Computed values

La3ZnN (Pm-3m) was studied in r2SCAN+rVV10, where its formation energy equals -0.76 eV per atom.
Within r2SCAN+rVV10, LaGdO2I2 (P4mm) is found to have an electron mass (along c) of 34 m_e.
Within HSE06, monoclinic KSn(C2O4)F (P21/c, #14) is found to have a theoretical band gap of 3.69 eV.
Within r²SCAN, NaAuO2 (Cmcm) is found to have an electrons per atom (filled shells, Au 5d) of 8.8, a band centre from the valence band top (filled shells, Au 5d) of -4.31 eV, an electrons per atom (filled shells, O 2p) of 5.0 and a band centre from the valence band top (filled shells, O 2p) of -3.13 eV.
Na2SnTeO6 (P21/c) was studied in r²SCAN, where its electrons per atom (filled shells, Sn 5s) equals 0.6, its band centre from the valence band top (filled shells, Sn 5s) equals -6.80 eV, its electrons per atom (filled shells, Sn 5p) equals 0.9, its band centre from the valence band top (filled shells, Sn 5p) equals -4.32 eV, its electrons per atom (filled shells, Te 5s) equals 0.7 and its band centre from the valence band top (filled shells, Te 5s) equals -9.47 eV.
Within r2SCAN+rVV10, rhombohedral Sr2TeS (R-3m, #166) is found to have an electrons per atom (filled shells, Te 5s) of 1.8, a band centre from the valence band top (filled shells, Te 5s) of -9.71 eV, an electrons per atom (filled shells, Te 5p) of 5.4, a band centre from the valence band top (filled shells, Te 5p) of -1.26 eV, an electrons per atom (filled shells, S 3p) of 5.4 and a band centre from the valence band top (filled shells, S 3p) of -2.06 eV.
tetragonal VPd2Pt9 intermetallic (P4/mmm, #123) was studied in r²SCAN, where its states at the Fermi level per eV per atom of its element (V 3d) equals 1.55, its states at the Fermi level per eV per atom of its element (Pd 4d) equals 1.08 and its states at the Fermi level per eV per atom of its element (Pt 5d) equals 1.21.
Within r2SCAN shifted to the HSE06 gap, orthorhombic potassium platinum oxide K2PtO2 (Immm, #71) is found to have an onset of direct absorption at 1 per μm of 4.36 eV, a theoretical onset above band gap of 0.81 eV, an onset of direct absorption at 10 per μm of 4.72 eV, a direct absorption at 589 nm of 0.00 per μm and an efficiency of an ideal solar cell 0.5 μm thick by direct absorption of 0.1 %.
Within r2SCAN+rVV10, Rb2Pd3P2 (C2) is found to have a field gradient Vzz (Rb) of -5.26 ×10²¹ V/m², a field gradient's asymmetry (Rb) of 0.22, a quadrupole coupling size (Rb) of 17.0 MHz, a highest NQR line (Rb) of 8.56 MHz, a field gradient Vzz (P) of -3.35 ×10²¹ V/m² and a field gradient's asymmetry (P) of 0.78.
Within r2SCAN+U, monoclinic cerium indium bromide CeIn3Br6 (P21/c, #14) is found to have a site moments (Ce) of 1.01 μB.
Within r2SCAN+rVV10, tetragonal actinium copper antimonide AcCuSb2 (P4/nmm, #129) is found to have a states at the Fermi level per eV per atom of its element (Ac 6d) of 0.21, a states at the Fermi level per eV per atom of its element (Ac 5f) of 0.085, a states at the Fermi level per eV per atom of its element (Cu 3d) of 0.11, a states at the Fermi level per eV per atom of its element (Sb 5s) of 0.023 and a states at the Fermi level per eV per atom of its element (Sb 5p) of 0.32.
orthorhombic Mg2Pd3Zn2 intermetallic (Cmmm, #65) was studied in r²SCAN, where its states at the Fermi level equals 0.28 per eV per atom.
Within r2SCAN+U, triclinic barium vanadium fluoride Ba2V3F12 (P-1, #2) is found to have a mean Bader basin volume (Ba) of 23.7 Å³, a mean Bader basin volume (V) of 8.3 Å³ and a mean Bader basin volume (F) of 13.5 Å³.
Within r2SCAN+rVV10, rhombohedral GaF3·3H2O (R3m, #160) is found to have a nearest neighbours (O–H) of 0.99 Å, a nearest neighbours (H–F) of 1.60 Å and a nearest neighbours (Ga–F) of 1.89 Å.
Within r²SCAN, monoclinic La3Ni4Al2 intermetallic (C2/m, #12) is found to have a unscreened plasma energy of free electrons of 2.92 eV, a least unscreened plasma energy over polarisations of 2.48 eV, a lowest plasmon of 12.39 eV, a plasmonic quality −ε1/ε2 at 633 nm of 0.16, a sunlight absorbed by an opaque piece of 40 % and a daylight through a 10 nm film of 25 %.
Within r²SCAN, tetragonal europium nickel phosphide EuNi2P2 (I4/mmm, #139) is found to have a colour CIELAB (L*) of 74, a colour CIELAB (a*) of -1, a colour CIELAB (b*) of 3 and a colour CIELAB (C*) of 3.
Cs2MnBr2Cl4 (I4/mmm) was studied in r2SCAN+U+rVV10, where its electron mass (in the ab plane) equals 6.2 m_e and its electron mass (along c) equals 1.6 m_e.
monoclinic Fe3Al4 intermetallic (C2/m, #12) was studied in r²SCAN, where its volume equals 13.5 Å³ per atom.
rhombohedral Sr2Pd6BP (R-3m, #166) was studied in r²SCAN, where its interband ε2 (3 eV) equals 9.9 and its interband ε2 (5 eV) equals 4.7.
GdInBr6 (C2) was studied in r2SCAN+rVV10 shifted to the HSE06 gap, where its refractive index at 589 nm (nearly perpendicular to the ab plane) equals 1.98, its refractive index at 589 nm (at 4° from a) equals 2.02 and its refractive index at 589 nm (along b) equals 2.02.
Within r²SCAN, Y7Ni3 (P63mc) is found to have a mean Bader charge (Y) of 1.02 e and a mean Bader charge (Ni) of -2.39 e.
Within r²SCAN, tetragonal MgNi2Zn2 intermetallic (P4/mbm, #127) is found to have an interband ε2 (3 eV) of 12 and an interband ε2 (5 eV) of 6.9.
Within r²SCAN, hexagonal MnFe3 intermetallic (P-6m2, #187) is found to have a nearest neighbours (Fe–Fe) of 2.61 Å and a nearest neighbours (Mn–Mn) of 2.61 Å.
Within r²SCAN, tetragonal SrTiPt2Al intermetallic (I-4m2, #119) is found to have a reflectance (450 nm) of 52 %, a reflectance (550 nm) of 51 %, a reflectance (633 nm) of 48 % and a reflectance (650 nm) of 49 %.
Within r²SCAN, tetragonal calcium rhodium gallium silicide Ca2Rh3GaSi4 (P-4m2, #115) is found to have a volume of 16.9 Å³ per atom.
monoclinic KCrAs2OSe6 (C2, #5) was studied in r2SCAN+rVV10 shifted to the HSE06 gap, where its refractive index at long wavelengths equals 2.57, its electronic permittivity equals 6.61, its refractive index at 589 nm equals 3.10, its birefringence at long wavelengths equals 0.240, its birefringence at 589 nm equals 0.458 and its onset of direct absorption at 1 per μm equals 2.05 eV.
monoclinic RbTlSiSeS2 (C2/m, #12) was studied in r2SCAN+rVV10 shifted to the HSE06 gap, where its refractive index at long wavelengths equals 2.27, its electronic permittivity equals 5.14, its refractive index at 589 nm equals 2.41, its birefringence at long wavelengths equals 0.120, its birefringence at 589 nm equals 0.155 and its Abbe number equals 11.
Within r2SCAN+rVV10, orthorhombic barium chromium selenide Ba2CrSe3 (Pnma, #62) is found to have a nearest neighbours (Cr–Se) of 2.50 Å and a nearest neighbours (Ba–Se) of 3.19 Å.
Within r2SCAN+U, cubic barium plutonium titanium oxide Ba2PuTiO6 (Fm-3m, #225) is found to have a nearest neighbours (Ti–O) of 1.98 Å, a nearest neighbours (Pu–O) of 2.22 Å and a nearest neighbours (Ba–O) of 2.97 Å.
Within r2SCAN+U, cubic francium lithium molybdenum oxide FrLiMoO4 (F-43m, #216) is found to have a field gradient Vzz (Fr) of 0.00 ×10²¹ V/m², a field gradient Vzz (Li) of 0.00 ×10²¹ V/m², a field gradient Vzz (Mo) of 0.00 ×10²¹ V/m², a field gradient Vzz (O) of 1.24 ×10²¹ V/m², a field gradient's asymmetry (O) of 0.00 and a quadrupole coupling size (O) of 0.770 MHz.
Within r²SCAN, tetragonal Co2Pd9Au intermetallic (P4/mmm, #123) is found to have an electrons per atom (filled shells, Co 3d) of 7.5, a band centre from the Fermi level (filled shells, Co 3d) of -2.80 eV, an electrons per atom (filled shells, Pd 4d) of 9.3, a band centre from the Fermi level (filled shells, Pd 4d) of -2.66 eV, an electrons per atom (filled shells, Au 5d) of 9.7 and a band centre from the Fermi level (filled shells, Au 5d) of -4.11 eV.
Within r²SCAN, orthorhombic Ba3Sr3Ag4 intermetallic (Amm2, #38) is found to have an elastic constant (C11) of 31.6 GPa, an elastic constant (C12) of 18.3 GPa, an elastic constant (C13) of 17.3 GPa, an elastic constant (C22) of 34.6 GPa, an elastic constant (C23) of 13.2 GPa and an elastic constant (C33) of 32.4 GPa.